Computed values

crystal  theory  shortest bond from adsorbate C to surface Ir [Å]  longest C-C bond length within the adsorbate [Å]  longest C-H bond length within the adsorbate [Å]
CCHCHCHC_ads on iridium (100)  rev-vdW-DF2  1.93  1.46  1.10